Calculated properties

Formula & Space group & System & Method & Remark & Result \\
\hline
YNi2Ge & - & (10-10) film, about 10 Å thick (on the ordered crystal's own axes) & DFT (LDA) & - & density of states within about 0.2 eV of the Fermi energy 0.671 states/eV per atom \\
MnP-type IrSi & Pnma & (010) surface, 4.9 Å film & DFT-HSE06 & - & density of states within about 0.2 eV of the Fermi energy 0.267 states/eV per atom \\
Rh$_{4}$Ir$_{5}$ & Immm & (001) face, 17.1 Å thick film & rev-vdW-DF2 & - & density of states within about 0.2 eV of the Fermi energy 1.145 states/eV per atom \\
RhFe$_{2}$Zr$_{3}$ & P4/mmm & - & DFT-PBEsol & - & density of states within about 0.2 eV of the Fermi energy 0.631 states/eV per atom; near-E$_{F}$ spin polarization 44.43 %; polycrystalline shear modulus in the Voigt-Reuss-Hill approximation 52.00 GPa; isotropic Young's modulus in the Voigt–Reuss–Hill (VRH) scheme 141.3 GPa; C$_{11}$ 257.9 GPa; C$_{12}$ 115.4 GPa \\
Al$_{4}$Cr$_{2}$Zr & I4/mmm & (101) face, 11.8 Å thick film & DFT-PBEsol & - & density of states within about 0.2 eV of the Fermi energy 0.697 states/eV per atom \\
Sn$_{2}$Mg$_{2}$Ba & P4/nmm & (100) face, 4.9 Å thick film & DFT-r2SCAN & doubtful & density of states within about 0.2 eV of the Fermi energy 0.411 states/eV per atom \\
TiZrSiGe & Pm & (010) face, 16.6 Å thick film & DFT-r2SCAN & - & density of states within about 0.2 eV of the Fermi energy 0.447 states/eV per atom \\
AlMoTiC & P6$_{3}$mc & (11-20) face, 6.0 Å thick film & DFT-HSE06 & - & density of states within about 0.2 eV of the Fermi energy 0.307 states/eV per atom \\
Ru$_{5}$Ta$_{2}$As & Pbam & (100) face, 13.5 Å thick film & DFT-r2SCAN & - & density of states within about 0.2 eV of the Fermi energy 0.557 states/eV per atom \\
W$_{4}$Nb & C2/m & (110) face, 8.5 Å thick film & DFT-HSE06 & - & density of states within about 0.2 eV of the Fermi energy 0.576 states/eV per atom \\
Hf$_{4}$SbAs$_{2}$P & P-6m2 & (11-20) face, 3.8 Å thick film & r²SCAN+rVV10 & - & density of states within about 0.2 eV of the Fermi energy 0.478 states/eV per atom \\
Ni$_{2}$LiSi & Fm-3m & (110) face, 9.7 Å thick film & mBEEF & - & density of states within about 0.2 eV of the Fermi energy 0.540 states/eV per atom \\
Ba2Y2Bi2S & I4/mmm & (100) surface, 12.9 Å film & HSE12s & - & density of states within about 0.2 eV of the Fermi energy 0.802 states/eV per atom \\
Ni3Ge2 & R-3m & - & vdW-DF-cx & - & density of states within about 0.2 eV of the Fermi energy 0.579 states/eV per atom \\
Pd$_{5}$Te & Cmmm & - & DFT-r2SCAN & - & density of states within about 0.2 eV of the Fermi energy 0.651 states/eV per atom \\
TiLaGe & P4/nmm & (100) face, 10.3 Å thick film & DFT-HSE06 & - & density of states within about 0.2 eV of the Fermi energy 0.385 states/eV per atom; near-E$_{F}$ spin polarization 16.39 %; largest on-site spin moment 1.150 Bohr magnetons \\
NbRh8 & I4/mmm & (001) surface, 3.8 Å film & HSE12s & - & density of states within about 0.2 eV of the Fermi energy 1.141 states/eV per atom \\
YScGa & - & (100) film, about 8 Å thick (on the ordered crystal's own axes), with Cd for the outermost Ga & DFT (LDA) & - & density of states within about 0.2 eV of the Fermi energy 1.489 states/eV per atom \\
Ga$_{2}$PdRu & - & (110) surface slab, thickness of about 9 Å, with substitution of the outermost Ga by Al & DFT-PBEsol & - & density of states within about 0.2 eV of the Fermi energy 0.462 states/eV per atom \\
CuNi$_{5}$ & P4/mmm & - & DFT-HSE06 & doubtful: the cells may be in different spin or electronic states, so their differences needn't come from the stated change & density of states within about 0.2 eV of the Fermi energy 0.417 states/eV per atom; near-E$_{F}$ spin polarization -48.42 %; largest on-site spin moment 1.020 Bohr magnetons \\
hexagonal close-packed Sn & - & - & MS-PBEl & - & density of states within about 0.2 eV of the Fermi energy 0.494 states/eV per atom; average Fermi velocity 12.96 10⁵ m/s \\
Cu$_{2}$Ge & P4/nmm & - & DFT-HSE06 & - & density of states within about 0.2 eV of the Fermi energy 0.279 states/eV per atom \\
SrRuRhSi2 & I-4m2 & (100) surface, 6.2 Å film & MGGAC & - & density of states within about 0.2 eV of the Fermi energy 0.535 states/eV per atom \\
TaNb3O8 & Immm & (001) surface, 3.5 Å film & DFT-PBEsol & - & density of states within about 0.2 eV of the Fermi energy 0.609 states/eV per atom \\